DFT results

PdPtNi2Ge4 in Pm, 1 + 1 superlattice by PET-OMat-S (machine-learned potential) => elastic Debye temperature 307.2 K
Bi2Te2S, sheet, two layers, turned 180°, Te over Te by HSE06@PBE => ionization potential 5.54 eV
orthorhombic Ti2Ta2CN in #65, 1 + 1 superlattice by GGA-PBE => density of states within about 0.4 eV of the Fermi level 0.490 states/eV per atom
trigonal ScGaIn2O6 in #164, 2 + 2 superlattice by SevenNet-l3i5+D3(BJ) (machine-learned potential) => bulk modulus 158 GPa
MoSSe, sheet, two layers, parallel, Se over Mo by HSE06 hybrid DFT => calculated smallest direct gap 1.425 eV
WSe2, 2D sheet, two layers, turned 180°, Se over Se by rev-vdW-DF2 => lattice constant a 3.300 Å, mean distance to the nearest neighbour 2.544 Å, height between the outermost atoms 10.51 Å, spacing of the two layers' centres 7.141 Å
orthorhombic FeCoPtNi in #47 by DFT-LDA => density of states within about 0.4 eV of the Fermi level 0.934 states/eV per atom, spin polarisation near the Fermi level -34.71 %, largest spin moment on one atom 2.737 μB
Mo2TeSSe2 in R3m, 1 + 1 superlattice by optB88-vdW => volume 22.1 Å³ per atom
orthorhombic CdHgS2 in #31 by PW91 => mean electron effective mass 0.05 electron masses
tetragonal WGe2 in #139 by SevenNet-0 (machine-learned potential) => formation energy -0.02 eV per atom
ZrTiBr2, 2D sheet, two layers, turned 180°, Br over Ti by PBE+D3(BJ) => calculated band gap 0.00 eV
orthorhombic KInOSe in #25 by PBE+D3 => density of states within about 0.4 eV of the Fermi level 0.139 states/eV per atom
orthorhombic SnSiGe in #51, 1 + 1 superlattice by GGA-PBE => calculated band gap 0.00 eV
monoclinic PtRuNi2Si2Ge2 in #6, 1 + 1 superlattice by GGA-PBE => density 8.998 g/cm³, mean distance to the nearest neighbour 2.382 Å, lattice constant a 5.535 Å, lattice constant b 3.286 Å, lattice constant c 6.239 Å, β of the conventional cell 90.38 °
Nb6GaSb in P-4m2, 2 + 2 superlattice by GGA-PBEsol (remark: doubtful: it includes the strain energy of another functional's geometry) => formation energy -0.23 eV per atom
HfSe2, 2D sheet, two layers, turned 180°, Se over a deeper Se by SevenNet-l3i5+D3(BJ) (machine-learned potential) => binding energy of the two layers 0.384 J/m²
GaSe, 2D sheet by HSE06 hybrid DFT => calculated smallest direct gap 3.104 eV
monoclinic TaSnSe4 in #10 by PBE+D3(BJ) => mean distance from Se to its 3 nearest neighbours 2.682 Å
Hg2TeSe in P3m1, 2 + 2 superlattice by r2SCAN meta-GGA => volume 32.6 Å³ per atom
trigonal HfSeS in #164, 4 + 4 superlattice by PET-OMAD-S+D3(BJ) (machine-learned potential) => elastic constant C44 22.65 GPa, Poisson's ratio (Hill average) 0.206
orthorhombic AgAlSeS in #24, 1 + 1 superlattice by PET-OMAD-S (machine-learned potential) => volume 22.3 Å³ per atom
HfSTe, 2D sheet by PBE+D3(BJ) => work function 4.73 eV
tetragonal VNbO4 in #119 by GGA-PBE => density of states within about 0.4 eV of the Fermi level 0.488 states/eV per atom, spin polarisation near the Fermi level 87.87 %, largest spin moment on one atom 1.909 μB
Ti2GaC MAX phase in P63/mmc by GGA-PBEsol => calculated band gap 0.00 eV